According to r2SCAN, FeBaH$_{8}$ in #81 has a density of 3.64 g/cm³, an energy above competing phases of 111 meV/atom and a cohesive energy of 2.67 eV/atom.

At the r2SCAN level, Bi$_{7}$Fe$_{2}$Na$_{8}$As$_{2}$ in #139 shows a largest atomic moment of 2.42 μB, a magnetisation of 0.00 T, a size of the spin polarisation at Fermi level of 0.0 % and a lead of parallel spins over the best other order of -73 meV per magnetic atom.

At the r2SCAN level, PbCoZr in #189 shows a density of 10.71 g/cm³, an energy above competing phases of 98 meV/atom, a cohesive energy of 4.57 eV/atom and a states at Fermi level of 0.25 per eV per atom.

At the r2SCAN+rVV10 level, VWO4 in I41md shows a density of 7.67 g/cm³, a cohesive energy of 6.58 eV/atom and a states at Fermi level of 0.15 per eV per atom.